r2SCAN+rVV10 with HSE06 band edges run on PbTe(110)/Y2Si2O7(010) stack (remark: this method missed its lab check) finished: conduction band offset of PbTe with respect to Y2Si2O7 = -3.29 eV
r2SCAN+rVV10 with HSE06 band edges run on Bi2GeTe4(0001)/MgB7(001) stack (remark: this method missed its lab check) finished: conduction band offset of Bi2GeTe4 with respect to MgB7 = -1.32 eV